{"compound": "m-zirconia", "system": "oxygen vacancy next to substitutional carbon on the oxygen site, charge +1, spin 1/2, on the O site with 4 Zr at a mean 2.21 Å and the O site with 3 Zr at a mean 2.09 Å, about C1 symmetry, nucleus: Zr with 6 O at 2.06 to 2.32 Å and 1 C at 2.39 Å, 2.39 Å from the atom with the most spin", "method": "r2SCAN on HSE06 geometries", "remark": "this charge is never the stable one; the sign means little, as η is near 1", "e²qQ/h (⁹¹Zr) [MHz]": 26.6}
{"compound": "monoclinic HZO", "space_group": "Pc", "system": "native oxygen interstitial next to a native oxygen interstitial, polar orthorhombic phase, Hf and Zr in alternate (001) planes, charge -1, spin 1/2, about C1 symmetry, nucleus: Zr with 9 O at 2.04 to 2.82 Å, 2.1 Å from the atom with the most spin", "method": "PBEsol on HSE06 geometries", "remark": "this charge is never the stable one", "e²qQ/h (⁹¹Zr) [MHz]": 30.7, "Voronoi atomic spin population ρ [electrons]": -0.010}